Within PBEsol+DMFT, tetragonal MnFe2MgN (P4/mmm, no. 123) (+1% biaxial strain parallel to (001)) is found to have a max. long-lived d moment (PM state) of 2.022 Bohr magnetons and a highest instantaneous on-site magnetic moment of the d electrons of 2.651 Bohr magnetons.
tetragonal CrRh4 (I4/m, no. 87) (-2% biaxial strain parallel to (001)) was studied in PBEsol+DMFT, where its max. long-lived d moment (PM state) equals 1.678 Bohr magnetons, its highest instantaneous on-site magnetic moment of the d electrons equals 2.665 Bohr magnetons and its quasiparticle mass enhancement equals 1.998.
Within PBEsol+DMFT, trigonal Co3CuAl4 (P3m1, no. 156) is found to have a max. long-lived d moment (PM state) of 0.630 Bohr magnetons, a highest instantaneous on-site magnetic moment of the d electrons of 1.546 Bohr magnetons and a quasiparticle mass enhancement of 1.885.
tetragonal CuSnOS (P4/nmm, no. 129) (cell parameters taken from CuGeOS) was studied in PBEsol+DMFT, where its max. long-lived d moment (PM state) equals 0.026 Bohr magnetons, its highest instantaneous on-site magnetic moment of the d electrons equals 0.466 Bohr magnetons and its quasiparticle mass enhancement equals 1.013.
Within PBEsol+DMFT, tetragonal Ta5Nb4 (I4/mmm, no. 139) is found to have a max. long-lived d moment (PM state) of 0.104 Bohr magnetons, a highest instantaneous on-site magnetic moment of the d electrons of 1.734 Bohr magnetons and a quasiparticle mass enhancement of 1.053.
Within PBEsol+DMFT, LiNbO3-type ZnTiO3 (R3c) is found to have a max. long-lived d moment (PM state) of 0.017 Bohr magnetons and a highest instantaneous on-site magnetic moment of the d electrons of 1.169 Bohr magnetons.
Within PBEsol+DMFT, tetragonal CdRhCo2C (P4/mmm, no. 123) is found to have a max. long-lived d moment (PM state) of 0.605 Bohr magnetons, a highest instantaneous on-site magnetic moment of the d electrons of 1.499 Bohr magnetons and a quasiparticle mass enhancement of 2.399.
Within PBEsol+DMFT, tetragonal BaMnSb2 (P4/nmm, no. 129) is found to have a max. long-lived d moment (PM state) of 4.704 Bohr magnetons and a highest instantaneous on-site magnetic moment of the d electrons of 4.737 Bohr magnetons.